In2TeSe2 (Cc); the study of doping limits (r2SCAN, against HSE06's band edges); p-type doping limit above the VBM -0.11 eV; n-type dopability limit below the conduction-band minimum (CBM) -0.47 eV
sphalerite-type cadmium telluride; the study of doping limits (r2SCAN+rVV10, against HSE06's band edges); p-type doping limit above the VBM -0.25 eV; n-type dopability limit below the conduction-band minimum (CBM) -0.28 eV; lower of the two doping limits, each measured into the gap from its band edge -0.28 eV
Ga2Ge2O7 (C2/c); the study of doping limits (r2SCAN, against HSE06's band edges); p-type doping limit above the VBM 2.21 eV; n-type dopability limit below the conduction-band minimum (CBM) 0.25 eV
Sr3WN4 (C2/c); the study of doping limits (r2SCAN+rVV10, against HSE06's band edges); p-type doping limit above the VBM 1.25 eV
chalcopyrite silver indium diselenide; the study of doping limits (r2SCAN, against HSE06's band edges); p-type doping limit above the VBM -0.06 eV; n-type dopability limit below the conduction-band minimum (CBM) -0.29 eV
BiSc3S6 (C2/c); the study of doping limits (r2SCAN+rVV10, against HSE06's band edges); p-type doping limit above the VBM 0.61 eV; n-type dopability limit below the conduction-band minimum (CBM) 0.66 eV; higher of the two doping limits, each measured into the gap from its band edge 0.66 eV
Y2MgTe4 (Imma); the study of doping limits (r2SCAN+rVV10, against HSE06's band edges); p-type doping limit above the VBM 0.46 eV; n-type dopability limit below the conduction-band minimum (CBM) -0.277 eV
CaV2O6 (C2/m); the study of doping limits (r2SCAN, against HSE06's band edges); p-type doping limit above the VBM 1.94 eV; n-type dopability limit below the conduction-band minimum (CBM) 0.71 eV
ordered Ga0.75Al0.25P (P-43m); the study of doping limits (r2SCAN+rVV10, against HSE06's band edges); p-type doping limit above the VBM -0.40 eV; n-type dopability limit below the conduction-band minimum (CBM) -0.32 eV
Ag2GeTe2S (Cmc21); the study of doping limits (r2SCAN, against HSE06's band edges); p-type doping limit above the VBM -0.05 eV
Ga4SnSb2Te (I-4); the study of doping limits (r2SCAN, against HSE06's band edges); p-type doping limit above the VBM 0.11 eV; n-type dopability limit below the conduction-band minimum (CBM) 0.366 eV
Al2SeO6 (P42/mnm); the study of doping limits (r2SCAN, against HSE06's band edges); p-type doping limit above the VBM 0.12 eV
In2SbP (P-4m2); the study of doping limits (r2SCAN, against HSE06's band edges); p-type doping limit above the VBM -0.56 eV; n-type dopability limit below the conduction-band minimum (CBM) -0.99 eV
In5SnSb3Te (C2221); the study of doping limits (r2SCAN+rVV10, against HSE06's band edges); p-type doping limit above the VBM 0.25 eV; n-type dopability limit below the conduction-band minimum (CBM) -0.16 eV
Ag2HgGeTeS3 (Cm); the study of doping limits (r2SCAN, against HSE06's band edges); p-type doping limit above the VBM 0.04 eV
stannite-type Cu2CdSnTe4; the study of doping limits (r2SCAN+rVV10, against HSE06's band edges); p-type doping limit above the VBM -0.06 eV; n-type dopability limit below the conduction-band minimum (CBM) 0.288 eV
ScIn3S6 (I41/amd); the study of doping limits (r2SCAN+rVV10, against HSE06's band edges); p-type doping limit above the VBM 0.93 eV; n-type dopability limit below the conduction-band minimum (CBM) -0.32 eV
Mg3Nb2O8 (R-3m); the study of doping limits (r2SCAN, against HSE06's band edges); p-type doping limit above the VBM 2.59 eV
ZnSiAsP (Cc); the study of doping limits (r2SCAN, against HSE06's band edges); p-type doping limit above the VBM -0.20 eV; n-type dopability limit below the conduction-band minimum (CBM) 0.208 eV
ordered Sb2Te1.5Se1.5 (R3m); the study of doping limits (r2SCAN+rVV10, against HSE06's band edges); p-type doping limit above the VBM -0.25 eV; n-type dopability limit below the conduction-band minimum (CBM) 0.15 eV
DySbTe3 (P2/m); the study of doping limits (r2SCAN+rVV10, against HSE06's band edges); p-type doping limit above the VBM 0.07 eV; n-type dopability limit below the conduction-band minimum (CBM) -0.08 eV
Al4C2SeS (P3m1); the study of doping limits (r2SCAN+rVV10, against HSE06's band edges); p-type doping limit above the VBM 0.63 eV; n-type dopability limit below the conduction-band minimum (CBM) 0.34 eV; higher of the two doping limits, each measured into the gap from its band edge 0.63 eV
TmBiO3 (Ibca); the study of doping limits (r2SCAN, against HSE06's band edges); p-type doping limit above the VBM 0.55 eV; n-type dopability limit below the conduction-band minimum (CBM) 1.64 eV
magnesia (Fm-3m); the study of doping limits (r2SCAN, against HSE06's band edges); p-type doping limit above the VBM 0.11 eV; n-type dopability limit below the conduction-band minimum (CBM) 0.57 eV
arsenic(III) selenide (R-3m); the study of doping limits (r2SCAN+rVV10, against HSE06's band edges); p-type doping limit above the VBM 0.27 eV
ErTa3O9 (P21/m); the study of doping limits (r2SCAN, against HSE06's band edges); p-type doping limit above the VBM 1.33 eV; n-type dopability limit below the conduction-band minimum (CBM) -0.22 eV
rock-salt ScN (Fm-3m); the study of doping limits (r2SCAN, against HSE06's band edges); p-type doping limit above the VBM -0.39 eV; n-type dopability limit below the conduction-band minimum (CBM) -2.50 eV; lower of the two doping limits, each measured into the gap from its band edge -2.50 eV
La2HfSe5 (Pnma); the study of doping limits (r2SCAN, against HSE06's band edges); p-type doping limit above the VBM -0.12 eV; n-type dopability limit below the conduction-band minimum (CBM) -0.38 eV
GeAsSe (Pnna); the study of doping limits (r2SCAN+rVV10, against HSE06's band edges); p-type doping limit above the VBM 0.41 eV
InNbO3 (R-3); the study of doping limits (r2SCAN+rVV10, against HSE06's band edges); p-type doping limit above the VBM -0.36 eV
scandium(III) telluride (Fddd); the study of doping limits (r2SCAN, against HSE06's band edges); p-type doping limit above the VBM -0.29 eV; n-type dopability limit below the conduction-band minimum (CBM) -0.59 eV
CdIn4Sb4S (Cm); the study of doping limits (r2SCAN+rVV10, against HSE06's band edges); p-type doping limit above the VBM -0.06 eV; n-type dopability limit below the conduction-band minimum (CBM) -0.30 eV; lower of the two doping limits, each measured into the gap from its band edge -0.30 eV